Crystal & Space group & System & Functional & Remark & Result & lab value \\
\hline
BaSrGa4Te8 & C2, monoclinic & - & r2SCAN+D3(BJ) & - & direction-averaged hole mass mh (harmonic mean) 0.282 m₀ & - \\
pyrite-type PdSe2 & - & - & rev-vdW-DF2 & - & unit-cell parameter a 6.227 Å; theoretical density 7.273 g cm⁻³; mean nearest-neighbour (NN) spacing 2.511 Å; min. NN distance for Pd 2.604 Å & PdSe2 (distorted pyrite-type orthorhombic, Pbca): density 6.77 g/cm³ \\
Ga3P2As & P3m1, trigonal & - & DFT-PBEsol & - & computed energy gap 1.19 eV & - \\
CaZrAs2 & R-3m, rhombohedral & - & DFT (LDA) & - & volume 21.6 Å^3/atom & - \\
BiSbSTe2 & R3m & - & LDA (VWN) & - & me* 0.23 m₀ & - \\
VO2(R) & - & - & HSEsol & - & total magnetic moment per atom 0.33 Bohr magnetons per atom & - \\
Sb7As & R3m, rhombohedral & - & MACE-MPA-0 (machine-learned potential) & without LO-TO splitting & ω_max(Γ) 173 cm^-1 & - \\
zinc-blende InP & F-43m, cubic & (001) biaxial strain, ε = +2% & HSE06@PBE & - & computed minimum vertical band gap 0.830 eV & unstrained InP (F-43m): band gap 1.35 eV (300 K) \\